Calculated properties

KNa2Sb (space group Fm-3m) by AFQMC on the volume (with the RPA's size correction and r2SCAN+rVV10's curve) -> AFQMC atomic volume 28.40 Å^3/atom, B0 (AFQMC) 22 GPa
GaB4O6N (space group P63mc) by AFQMC on the volume (with the RPA's size correction and r2SCAN's curve) -> AFQMC atomic volume 7.81 Å^3/atom, B0 (AFQMC) 275 GPa